First-principles data

hybrid DFT (HSE06) predicts that Co2Fe7 (space group P-31m) (remark: doubtful: the cells may be in different spin or electronic states, so their differences needn't come from the stated change; without LO-TO splitting) has a highest Γ-point phonon frequency of 322 cm⁻¹.
PBEsol0+SOC gives PbSn₂ZnSe₄ (space group Cm) an average volume per atom of 27.1 A^3/atom.